With r2SCAN+rVV10, we obtain for hexagonal 2H-MoS2 (P63/mmc) with S sites 2.08% occupied by Te (7.7×10²⁰ dopants/cm³) (bulk layered crystal, periodic array of neutral dopants, at the undoped r2SCAN+rVV10 lattice, site symmetry 3m) (remark: not checked against measurements) a mean NN distance d_NN of Te of 2.688 Å, an off-site displacement of the tellurium atom of 0.35 Å and a mean nearest-neighbour distance at the substitution site in the pristine host of 2.405 Å.